Calculated properties

Formula; Space group; Case; Theory; Remark; Result
Si2N2O; Cmc21; C on N's site next to C on N's site, charge 0, spin 1, about C1 symmetry, nucleus: C with 3 Si at 1.80 to 1.81 Å, part of the defect, 2.88 Å from the atom with the most spin; PBEsol on HSE06 geometries; -; "¹³C isotropic hyperfine parameter a_iso 24.7 MHz; dipolar part of the ¹³C hyperfine interaction, (A∥ − A_iso)/2 30.9 MHz; spin density integrated over the atom's Voronoi cell 0.732 electrons"
diamond (C); -; C_i–Al_C, charge -2, spin 1/2, about Cs symmetry, nucleus: C with 3 C at 1.40 to 1.43 Å and 1 Al at 1.80 Å, 1.4 Å from the atom with the most spin; DD-PBE0 on HSE06 geometries; -; "¹³C isotropic hyperfine parameter a_iso -24.7 MHz; dipolar part of the ¹³C hyperfine interaction, (A∥ − A_iso)/2 -1.54 MHz; spin density integrated over the atom's Voronoi cell 0.000 electrons"
3C-SiC; -; Be_Si center, 3C polytype, charge 0, spin 1, about C2v symmetry, nucleus: C with 1 Be at 1.79 Å and 3 Si at 1.86 to 1.87 Å, 3.16 Å from the atom with the most spin, mean of 2 alike; DD-PBE0 on HSE06 geometries; -; "¹³C isotropic hyperfine parameter a_iso 9.23 MHz; dipolar part of the ¹³C hyperfine interaction, (A∥ − A_iso)/2 5.02 MHz; spin density integrated over the atom's Voronoi cell 0.125 electrons"
alpha-Al2O3; R-3c; C on O's site next to C on O's site, charge -1, spin 1/2, about C1 symmetry, nucleus: C with 1 C at 1.59 Å and 4 Al at 1.92 to 2.13 Å, part of the defect, 1.59 Å from the atom with the most spin; HSE06 hybrid DFT; -; "¹³C isotropic hyperfine parameter a_iso 2.59 MHz; dipolar part of the ¹³C hyperfine interaction, (A∥ − A_iso)/2 19.3 MHz; spin density integrated over the atom's Voronoi cell 0.176 electrons; site-projected net spin of s character (PAW sphere) 0.003 electrons; PAW-sphere p spin population of the atom 0.094 electrons"
HfZrO4; Pc; C on O's site next to Ta on Hf's site, polar orthorhombic phase, Hf and Zr in alternate (001) planes, charge 0, spin 1/2, on the O site with 2 Hf and 1 Zr at a mean 2.11 Å, about C1 symmetry, nucleus: C with 1 Ta at 1.97 Å, 1 Hf at 2.23 Å and 1 Zr at 2.26 Å, part of the defect and with the most spin; DD-PBE0 on HSE06 geometries; this charge is never the stable one; "¹³C isotropic hyperfine parameter a_iso 31.5 MHz; dipolar part of the ¹³C hyperfine interaction, (A∥ − A_iso)/2 53.3 MHz; spin density integrated over the atom's Voronoi cell 0.668 electrons"
BN; F-43m; C on B's site next to O on N's site, charge +1, spin 1/2, about C3v symmetry, nucleus: C with 3 N at 1.44 Å, part of the defect and with the most spin; DD-PBE0 on HSE06 geometries; -; "¹³C isotropic hyperfine parameter a_iso 202 MHz; dipolar part of the ¹³C hyperfine interaction, (A∥ − A_iso)/2 86.2 MHz; spin density integrated over the atom's Voronoi cell 0.683 electrons"
low quartz (SiO2); -; S_O–C_Si, charge +1, spin 1/2, about C1 symmetry, nucleus: C with 3 O at 1.28 Å, part of the defect, 2.71 Å from the atom with the most spin; HSE06 hybrid DFT; -; "¹³C isotropic hyperfine parameter a_iso 0.06 MHz; dipolar part of the ¹³C hyperfine interaction, (A∥ − A_iso)/2 0.61 MHz; spin density integrated over the atom's Voronoi cell -0.002 electrons"
monoclinic ZrO2; -; C_O–C_O, charge -1, spin 1/2, on the O site with 4 Zr at a mean 2.21 Å and the O site with 3 Zr at a mean 2.09 Å, about C1 symmetry, nucleus: C with 1 C at 1.44 Å and 4 Zr at 2.14 to 2.41 Å, part of the defect, 1.44 Å from the atom with the most spin; DD-PBE0 on HSE06 geometries; this charge is never the stable one; "¹³C isotropic hyperfine parameter a_iso -5.52 MHz; dipolar part of the ¹³C hyperfine interaction, (A∥ − A_iso)/2 15.1 MHz; spin density integrated over the atom's Voronoi cell 0.190 electrons"
diamond-cubic Ge; -; V_Ge–C_Ge, at the measured lattice, charge -3, spin 1/2, about Cs symmetry, nucleus: C with 3 Ge at 1.99 to 2.00 Å, part of the defect and with the most spin; DD-PBE0 on HSE06 geometries; -; "¹³C isotropic hyperfine parameter a_iso 57.7 MHz; dipolar part of the ¹³C hyperfine interaction, (A∥ − A_iso)/2 39.0 MHz; spin density integrated over the atom's Voronoi cell 0.442 electrons"
beta-Si3N4; P63/m; C on Si's site next to Hf on Si's site, charge -3, spin 1/2, about C1 symmetry, nucleus: C with 2 N at 1.38 to 1.42 Å and 1 Si at 1.93 Å, part of the defect and with the most spin; DD-PBE0 on HSE06 geometries; -; "¹³C isotropic hyperfine parameter a_iso 77.5 MHz; dipolar part of the ¹³C hyperfine interaction, (A∥ − A_iso)/2 54.9 MHz; spin density integrated over the atom's Voronoi cell 0.521 electrons"
baddeleyite-type HfO2; -; Sn_Hf–C_O, charge +1, spin 1/2, on the O site with 3 Hf at a mean 2.08 Å, about C1 symmetry, nucleus: C with 1 O at 1.41 Å, 1 Sn at 2.14 Å and 2 Hf at 2.31 to 2.33 Å, part of the defect and with the most spin; HSE06 hybrid DFT; this charge is never the stable one; "¹³C isotropic hyperfine parameter a_iso 96.1 MHz; dipolar part of the ¹³C hyperfine interaction, (A∥ − A_iso)/2 63.7 MHz; spin density integrated over the atom's Voronoi cell 0.688 electrons; site-projected net spin of s character (PAW sphere) 0.025 electrons; PAW-sphere p spin population of the atom 0.346 electrons"